bare Ru(0001) versus amorphous Si₃N₄ with 4.3 NH₂ and 4.3 NH per nm², initial uptake of tricarbonyl(2,3-dimethylbutadiene)ruthenium after the inhibitor aniline (100 Pa; a full layer wherever it stays), precursor at 10 Pa; transition-state theory on r²SCAN+rVV10 (no better than guessing on published processes) (remark: this method missed its lab check on sticking probabilities; first steps on ideal surfaces, not a film's selectivity; one patch of a glass that a learned potential made; the slab has a lower form; this approach missed its lab check on selectivity; uptake on Ru(0001) may be too high); log10 of the uptake rate ratio of Ru(0001) to Si₃N₄ at 150 °C 17.0; log10 of the uptake rate ratio of Ru(0001) to Si₃N₄ at 250 °C 14.6; log10 of the uptake rate ratio of Ru(0001) to Si₃N₄ at 350 °C 12.9